{"compound": "BaNiF4", "space_group": "Cmc21", "method": "r²SCAN+rVV10", "ΔEf [eV atom⁻¹]": -3.28}
{"compound": "skutterudite CeRu4Sb12", "method": "HSE06+D3", "ΔEf [eV atom⁻¹]": -0.55}
{"compound": "pyrite-type SiP2", "method": "GGA-PBEsol", "ΔEf [eV atom⁻¹]": -0.21}
{"compound": "perovskite YTiO3", "method": "optB86b-vdW", "ΔEf [eV atom⁻¹]": -3.44}